r2SCAN+rVV10 run on β-Si3N4(0001) with 6.0 NH2 and 6.0 NH per nm², Hf atom (in C4H14HfN3; bonded to 3 N, and to 2 N of the surface) of the adsorbed product of the step N-Hf(NMe2)3* + NH3 → N-Hf(NH2)(NMe2)2* + HNMe2 (earlier: Hf(NMe2)4 binds at N-H and loses NMe2 as HNMe2), coverage 0.67 per nm² (remark: the product may have lower forms) finished: shortest bond length Hf-N = 2.05 Å, longest bond length Hf-N = 2.11 Å, shortest bond length Hf-N (to the surface) = 2.12 Å, longest bond length Hf-N (to the surface) = 2.55 Å, height above the adsorbate-free surface's top heavy atom = 1.5 Å